{"compound": "FeAl₂B₂", "space_group": "P4/mbm, no. 127", "system": "neutral Al vacancy defect (Vac_Al), 40 atoms per supercell", "method": "hybrid DFT (HSE06)", "average DOS within approximately ±0.4 eV of the Fermi level [states/eV per atom]": 0.196, "spin polarization near E_F [%]": -27.61, "net spin magnetization integrated over the cell [Bohr magnetons]": 10.53, "largest atomic spin magnetic moment [Bohr magnetons]": 1.711}
{"compound": "NbMoCr₄", "space_group": "F-43m, no. 216", "system": "Re substituting for Mo (Re_Mo), 1 out of 4", "method": "DFT (PBEsol)", "average DOS within approximately ±0.4 eV of the Fermi level [states/eV per atom]": 1.298}
{"compound": "HfCoAl₅", "space_group": "P4/mmm, no. 123", "system": "neutral Al vacancy defect (Vac_Al) (11-fold site), 28 atoms per supercell", "method": "DFT (r2SCAN)", "average DOS within approximately ±0.4 eV of the Fermi level [states/eV per atom]": 0.328}
{"compound": "Ta2PtAl3", "space_group": "R-3m", "system": "neutral Pt vacancy, 24-atom cell", "method": "SCAN", "average DOS within approximately ±0.4 eV of the Fermi level [states/eV per atom]": 0.480}
{"compound": "Co₄Ga", "space_group": "I4/m, no. 87", "method": "optPBE-vdW", "average DOS within approximately ±0.4 eV of the Fermi level [states/eV per atom]": 1.296, "spin polarization near E_F [%]": -60.90, "largest atomic spin magnetic moment [Bohr magnetons]": 1.368}
{"compound": "BaPdSb2", "space_group": "P21/m", "method": "r2SCAN+SOC", "average DOS within approximately ±0.4 eV of the Fermi level [states/eV per atom]": 0.364}
{"compound": "Ga2Al2N3As", "space_group": "P1", "system": "Ge substituting for As (next to 1 Al and 3 Ga), 1 in 4", "method": "hybrid DFT (HSE06)", "average DOS within approximately ±0.4 eV of the Fermi level [states/eV per atom]": 0.037}
{"compound": "La2InGe2", "space_group": "P4/mbm", "system": "Pb substituting for In, 1 in 6", "method": "r2SCAN+SOC", "average DOS within approximately ±0.4 eV of the Fermi level [states/eV per atom]": 0.431}
{"compound": "Nb₈CN₃", "space_group": "P-3m1, no. 164", "method": "DFT-LDA", "average DOS within approximately ±0.4 eV of the Fermi level [states/eV per atom]": 0.431}
{"compound": "1T-HfTe₂", "space_group": "P-3m1, no. 164", "system": "Ni substituting for Hf (Ni_Hf), 1 out of 9", "method": "DFT (r2SCAN)", "average DOS within approximately ±0.4 eV of the Fermi level [states/eV per atom]": 0.295}
{"compound": "W₂IrRh₅", "space_group": "Amm2, no. 38", "method": "hybrid DFT (HSE06)", "average DOS within approximately ±0.4 eV of the Fermi level [states/eV per atom]": 0.521}
{"compound": "NbWIr₃Co₃", "space_group": "Amm2, no. 38", "system": "Ru substituting for Ir (Ru_Ir) (site 1 of 2), 1 out of 12", "method": "hybrid DFT (HSE06)", "average DOS within approximately ±0.4 eV of the Fermi level [states/eV per atom]": 0.303, "spin polarization near E_F [%]": 4.85, "net spin magnetization integrated over the cell [Bohr magnetons]": 14.18, "largest atomic spin magnetic moment [Bohr magnetons]": 1.950}
{"compound": "ZrIr₂Zn", "space_group": "Fm-3m, no. 225", "method": "r2SCAN+SOC", "average DOS within approximately ±0.4 eV of the Fermi level [states/eV per atom]": 0.187}
{"compound": "Sc₅AsSe₄", "space_group": "Immm, no. 71", "system": "neutral Se vacancy defect (Vac_Se) (site 1 of 2), 30 atoms per supercell", "method": "hybrid DFT (HSE06)", "average DOS within approximately ±0.4 eV of the Fermi level [states/eV per atom]": 0.451}
{"compound": "La₂Ir₃PdAl₄", "space_group": "P-4m2, no. 115", "system": "neutral Pd on the La site (Pd_La), 40 atoms per supercell", "method": "rev-vdW-DF2", "average DOS within approximately ±0.4 eV of the Fermi level [states/eV per atom]": 0.555}
{"compound": "Sc4PtAu2Zn", "space_group": "R-3m", "system": "Ga substituting for Pt, 1 in 4", "method": "LDA (VWN)", "average DOS within approximately ±0.4 eV of the Fermi level [states/eV per atom]": 0.805}